diamond (carbon), carbon–carbon defect pair (C(i)–C(i)), charge +1, spin 1/2, about C2h symmetry, nucleus: C with 4 C at 1.51 to 1.55 Å, 2.13 Å from the atom with the most spin, mean of 4 alike by PBEsol on HSE06 geometries (remark: not a gapped ground state in this method) -> isotropic ¹³C hyperfine coupling constant 21.2 MHz, ¹³C anisotropic hyperfine parameter b (A∥ = a + 2b) 2.78 MHz, atomic spin population (Voronoi partitioning) 0.021 electrons
Pca2₁ ZrO2 with 6.25% Ti on the cation sites, (001) thin film under +1% epitaxial strain, equal biaxial, one Zr30Ti2O64 SQS supercell, single-domain, Cartesian 1 along the longest lattice vector of the polar cell, 3 along +P with fluorite as the zero of polarization by r2SCAN meta-GGA (remark: not checked against measurements) -> piezoelectric coefficient e33 -1.95 C/m2, piezoelectric coefficient e31 -3.29 C/m2, piezoelectric coefficient e32 -2.30 C/m2, piezoelectric coefficient e15 -0.59 C/m2, piezoelectric coefficient e24 0.69 C/m2
H interstitial in amorphous In-Ga-Zn-O (In:Ga:Zn = 4:2:3), realization no. 2 of the 168-atom cell by r²SCAN + transition-state theory (remark: a learned potential made the glass; the activation energy is too high, to judge by measurements) -> effective activation energy of defect diffusion, charge state +1, 100 to 400 °C 1.47 eV, common logarithm of the pre-exponential diffusion constant D₀ in cm² s⁻¹, charge state +1, 100 to 400 °C -0.6
aqueous Si(CH3)2(CH2OC(O)(C(CH3)(=CH2)))-OCH2CH3, starting structure, before any attack on the bond at the dash by B3LYP-D4/C-PCM -> Si–O_LG distance (LG: leaving group) 1.664 Å
elementary step *SiH → *H + *Si on W(110) by optB88-vdW//rev-vdW-DF2 (remark: the same calculation in rev-vdW-DF2 missed its lab check; the saddle is mainly another motion than the bond's breaking) -> activation barrier relative to the adsorbed reactant 0.35 eV
[010]-tilt symmetric (102) grain boundary in WSi2 (C11b structure) by PBEsol + SOC + Landauer transport (remark: the same calculation in r2SCAN missed its lab check on pure metals' clean boundaries; a lower structure may exist; sensitive to the cell, as the crystal has few channels) -> RA product 8.49 fΩ m², R̄ 58.0 %, Landauer–Büttiker conductance per unit area 0.06832 ×10¹⁵ S/m²
CHCHCHCHC on tetragonal MoSi2(112) with Si termination by r²SCAN+rVV10//rev-vdW-DF2 (remark: the same calculation in rev-vdW-DF2 missed its lab check; the surface itself rearranges) -> E_form using CH4 gas and H2 gas as references 5.67 eV
InGaZnO4 (amorphous, low density, 5.53 g/cm³), In atom (bonded to 4 O and 1 H; to 5 O without the defect; 2.32 Å from the defect) at an O vacancy holding two H (charge +2; as one H on metal and a hydroxyl; the missing O was bonded to 4 In; nearest metals In at 2.3 Å, In at 2.3 Å, In at 2.3 Å, In at 2.6 Å and Ga at 3.6 Å) by LAK on r²SCAN geometries (remark: such values missed their lab check, which had only other elements; a learned potential made the glass) -> ¹¹⁵In quadrupolar coupling constant C_Q 262 MHz